Crystal, Space group, Functional, Result
ThNiAg, P6̄2m, r²SCAN, theoretical density 11.02 g/cm³; ΔE vs. competing phases 72 meV/atom; cohesive energy per atom 4.75 eV per atom; density of states at the Fermi energy 0.56 per eV per atom
Sr2CuGaO3S, P4/nmm, r2SCAN+rVV10, theoretical density 5.57 g/cm³; ΔE vs. competing phases 1 meV/atom; cohesive energy per atom 5.10 eV per atom
Hg₂Tl₇, P3̄m1, r²SCAN, theoretical density 11.52 g/cm³; ΔE vs. competing phases 4 meV/atom; cohesive energy per atom 1.72 eV per atom; density of states at the Fermi energy 0.39 per eV per atom
K₂CdSnO₄, I4̄, r²SCAN, theoretical density 4.30 g/cm³; cohesive energy per atom 3.78 eV per atom